First-principles data

- InZnGeAs3 (Cm): RPBE DFT-RPBE ΔΔE_ads(H − N) -1.49 eV